Simulation summary

Crystal, Case, Functional, Remark, Thermodynamic threshold energy at 0 K [eV]
Mg(NH2)(g) + e⁻ → Mg(g) + NH2⁻(g), -, r2SCAN-D4//ωB97X-D3(BJ), not checked against measurements, 1.52
gas-phase dissociative electron attachment e⁻ + Ir(hfac)(CO) → Ir(hfac)⁻ + CO, hfac: hexafluoroacetylacetonato, r2SCAN-D4//ωB97X-D3(BJ), not checked against measurements, 1.42